First-principles data

| Compound | System | Functional | Remark | Result |
|---|---|---|---|---|
| bare Au(111) | ordered monolayer of the carboxylic acid C11H5F17O2 (R-COOH → RCOO* + ½ H2, R = 1H,1H,2H,2H-perfluorodecyl), 3.43 molecules per nm², 1 per cell | optB88-vdW on rev-vdW-DF2 geometries | not checked against measurements; noisy by about 0.05 eV; without the herringbone reconstruction | bare-surface work function Φ0 5.49 eV |
| clean AlN(10-10) | surface Al atom (bonded to 3 N, and to Cl of the adsorbate; 0.1 Å below the adsorbate-free surface's top heavy atom; one of 3 alike) beside reacted Si2Cl6 (split into Cl4Si2 (on Al and N) and 2 × Cl (on Al)), at a coverage of 1.08/nm² | HSE06 ΔSCF on r²SCAN+rVV10 geometries | its lab check passed, but had no case like this; other products may be lower | Al 2p3/2 relative binding energy (substrate line set to zero) 0.61 eV |